Computed values

We ran HSE on Hf on Si's site next to interstitial H in α-quartz SiO2 in P3221 (net spin 1 μB at charge 0 and 0 μB at charge -1, in a metastable form at charge -1) (remark: one charge is never the lowest (negative U); one vibration describes it poorly; such values missed their lab check) and found that its Huang–Rhys S of the final charge state 0 after a vertical transition at the geometry of charge state -1 is 80, its effective mode energy in charge state 0, one-dimensional 0/-1 configuration coordinate is 21 meV, its Huang–Rhys S of the final charge state -1 after a vertical transition at the geometry of charge state 0 is 76, its effective mode energy in charge state -1, one-dimensional 0/-1 configuration coordinate is 24 meV, its free-to-bound emission linewidth at 0 K (electron capture in charge state 0) is 0.58 eV and its photoluminescence linewidth at 0 K for recombination of a valence-band hole with the defect in charge state -1 is 0.59 eV.

We ran HISS on interstitial H next to interstitial H in monoclinic HfO2 in P21/c (net spin 1 μB at charge -1 and 0 μB at charge -2, in a metastable form at charge -2) (remark: one charge is never the lowest (negative U); the pair isn't bound at some charges; one vibration describes it poorly; such values missed their lab check) and found that its Huang–Rhys S of the final charge state -1 after a vertical transition at the geometry of charge state -2 is 27, its effective mode energy in charge state -1, one-dimensional -1/-2 configuration coordinate is 109 meV, its Huang–Rhys S of the final charge state -2 after a vertical transition at the geometry of charge state -1 is 57 and its effective mode energy in charge state -2, one-dimensional -1/-2 configuration coordinate is 41 meV.